With r2SCAN meta-GGA, we obtain for PtLa3 in No. 63 a crystal density of 7.99 g/cm^3 and a crystal binding energy relative to isolated atoms of 5.03 eV atom⁻¹.